{"formula": "Ag3ZnF6", "sg": "P21/c", "xc": "r2SCAN+rVV10", "formation enthalpy [eV atom⁻¹]": -1.65}
{"formula": "HfTi2Ge", "sg": "Cmcm", "xc": "r2SCAN", "formation enthalpy [eV atom⁻¹]": -0.56}